DFT results

Within PET-OMat-S (machine-learned potential), Hf3TiC4 [I4/mmm] is found to have a lowest optical phonon at the zone centre (negative if imaginary) of 152.7 cm⁻¹.
Within PET-OMAD-S (machine-learned potential), HfAgInSn [Pmmm] is found to have a bulk modulus of 93 GPa.
Within WC, V3Mo2 [R-3m] (uniaxially strained by -2.25% along [0001], zero transverse strain) is found to have a density of states within about 0.2 eV of the Fermi level of 0.881 states/eV per atom.
Within PET-OMAD-S (machine-learned potential), ScAgSe2 [P-421m] is found to have a formation energy of -1.09 eV per atom.
In4P2NSb [P3m1] was studied in r2SCAN, where its volume equals 25.1 Å³ per atom.
Within vdW-DF3-opt2, GePTe3 [R-3] (biaxial ε∥ = -3%, (0001) plane) is found to have an energy relative to the unstrained cell of 13.73 meV/atom and a mean in-plane stress, positive in tension of -2.573 GPa.
Within r2SCAN, TiRu4 [I4/m] is found to have a volume of 14.0 Å³ per atom.
Zr3TaC2N2 [R-3m] (biaxial ε∥ = -3%, (0001) plane) was studied in PET-OMat-S (machine-learned potential), where its volume equals 11.7 Å³ per atom.
Within LDA, Mg2ScAl [P4/mmm] is found to have a density of states within about 0.2 eV of the Fermi level of 0.576 states/eV per atom and a mean Fermi velocity of 5.213 10⁵ m/s.
Within GLLB-SC, GaAlN2 [P4/mmm] (biaxial ε∥ = -1%, (100) plane) is found to have a theoretical smallest direct gap of 3.500 eV.
Ba2TiPtO6 [Fm-3m] was studied in TASK, where its theoretical band gap equals 1.26 eV.
Ti2Rh [I4/mmm] was studied in r2SCAN, where its resistivity at 300 K equals 9.8 μΩ cm.
Within r2SCAN+rVV10+SOC, TaNb3Mo2C3 [P3m1] is found to have a volume of 13.4 Å³ per atom.
MgHfP2 [R-3m] was studied in r2SCAN, where its volume equals 18.7 Å³ per atom.
Within PBEsol, delafossite CuGaO2 [R-3m] (at 2.5 GPa) is found to have a lowest optical phonon at the zone centre (negative if imaginary) of 130.0 cm⁻¹, a mean electronic relative permittivity of 6.071, a long-wavelength refractive index (mean over directions) of 2.464 and a birefringence (extraordinary less ordinary index) of -0.315.
CaNbO3 [Imma] was studied in r2SCAN, where its formation energy equals -3.04 eV per atom.